Computed values

When rhombohedral CoPtF6 in R-3, No. 148 is calculated with r²SCAN+U, the rms displacement at 298 K (Co, c) is 0.085 Å, the rms displacement at 298 K (Co, perpendicular to c) is 0.084 Å, the rms displacement at 298 K (Pt, c) is 0.073 Å, the rms displacement at 298 K (Pt, perpendicular to c) is 0.076 Å, the rms displacement at 298 K (F, c) is 0.114 Å and the rms displacement at 298 K (F, perpendicular to c) is 0.106 Å. When hexagonal La3AgGeS7 in P63, No. 173 is calculated with r²SCAN, the rms displacement at 298 K (S, c) is 0.094 Å and the rms displacement at 298 K (S, perpendicular to c) is 0.094 Å. We ran r²SCAN+rVV10 on rhombohedral TlBa3US6 in R-3c, No. 167 and found that its rms displacement at 298 K (S, c) is 0.110 Å and its rms displacement at 298 K (S, perpendicular to c) is 0.112 Å. We ran r²SCAN on Sr2Fe2OSe2F2 in I4/mmm and found that its rms displacement at 298 K (Se, c) is 0.088 Å, its rms displacement at 298 K (Se, perpendicular to c) is 0.090 Å, its rms displacement at 298 K (F, c) is 0.107 Å and its rms displacement at 298 K (F, perpendicular to c) is 0.096 Å. When orthorhombic Sr3ScP3 in Pnma, No. 62 is calculated with r²SCAN+rVV10, the rms displacement at 298 K (P, a) is 0.100 Å, the rms displacement at 298 K (P, b) is 0.092 Å and the rms displacement at 298 K (P, c) is 0.103 Å. We ran r²SCAN on orthorhombic CaNb3O6 in Immm, No. 71 and found that its rms displacement at 298 K (O, a) is 0.074 Å, its rms displacement at 298 K (O, b) is 0.072 Å and its rms displacement at 298 K (O, c) is 0.071 Å. We ran r²SCAN on orthorhombic ZrCrSi in Pnma, No. 62 and found that its rms displacement at 298 K (Si, a) is 0.066 Å, its rms displacement at 298 K (Si, b) is 0.067 Å and its rms displacement at 298 K (Si, c) is 0.077 Å. We ran r²SCAN+U on CrVO5 in Pnma and found that its rms displacement at 298 K (Cr, a) is 0.084 Å, its rms displacement at 298 K (Cr, b) is 0.074 Å, its rms displacement at 298 K (Cr, c) is 0.081 Å, its rms displacement at 298 K (V, a) is 0.075 Å, its rms displacement at 298 K (V, b) is 0.078 Å and its rms displacement at 298 K (V, c) is 0.091 Å.